r2SCAN on HSE06 geometries gives Al on Hf's site next to N on O's site in HfO2 (Pca21) (charge -1, spin 1/2, on the O site with 3 Hf at a mean 2.10 Å, about C1 symmetry, nucleus: Hf with 6 O at 2.02 to 2.31 Å and 1 N at 2.22 Å, 2.22 Å from the atom with the most spin, mean of 2 alike) (remark: the electron may be partly the host's own) an atomic spin population (Voronoi partitioning) of -0.006 electrons.
DD-PBE0 on HSE06 geometries predicts that substitutional mercury on the silicon site in 4H-silicon carbide (4H polytype, charge -1, spin 1/2, on the hexagonal site of Si, about C1 symmetry, nucleus: Si with 4 C at 1.84 to 1.90 Å, 1.84 Å from the atom with the most spin, mean of 2 alike) has an atomic spin population (Voronoi partitioning) of 0.003 electrons.